DFT results

With a collision-limit estimate on ωB97M-V//PBE0-D3(BJ), we obtain for the gas-phase reaction TiF3Cl → TiF3 + Cl (remark: not checked against measurements) a log10(k∞,max/s⁻¹) at 200 °C of -25.0, a log10(k∞,max/s⁻¹) at 300 °C of -17.7 and a log10(k∞,max/s⁻¹) at 400 °C of -12.6.

With a collision-limit estimate on r2SCAN-D4//PBE0-D3(BJ), we obtain for the gas-phase reaction ReCp(CO)3 → ReCp(CO)2 + CO (remark: not checked against measurements) a log10(k∞,max/s⁻¹) at 200 °C of -16.5, a log10(k∞,max/s⁻¹) at 300 °C of -10.6 and a log10(k∞,max/s⁻¹) at 400 °C of -6.4.

With a collision-limit estimate on CCSD(T)//PBE0-D3(BJ), we obtain for the gas-phase reaction ZrCp2Br2 → ZrCp2Br + Br (remark: not checked against measurements) a log10(k∞,max/s⁻¹) at 200 °C of -22.8, a log10(k∞,max/s⁻¹) at 300 °C of -15.8 and a log10(k∞,max/s⁻¹) at 400 °C of -11.0.

Calculations on the gas-phase reaction AsHCl2 → AsCl2 + H with a collision-limit estimate on r2SCAN-D4//PBE0-D3(BJ) (remark: not checked against measurements) yield a log10(k∞,max/s⁻¹) at 200 °C of -12.7, a log10(k∞,max/s⁻¹) at 300 °C of -7.6 and a log10(k∞,max/s⁻¹) at 400 °C of -4.0.